Calculated properties

Q: What does LAK on r2SCAN geometries give for a Zn atom (bonded to 4 O; 3.25 Å from the defect) at an O vacancy (charge 0; the missing O was bonded to 2 In and 1 Ga; nearest metals Ga at 1.9 Å, In at 1.9 Å, In at 2.4 Å, Zn at 3.3 Å and Zn at 3.4 Å) in low-density a-InGaZnO4 (ρ = 4.75 g/cm³) (remark: such values missed their lab check; a learned potential made the glass; the structure isn't a minimum in HSE06)?
A: The ⁶⁷Zn quadrupolar coupling constant C_Q is 39.3 MHz.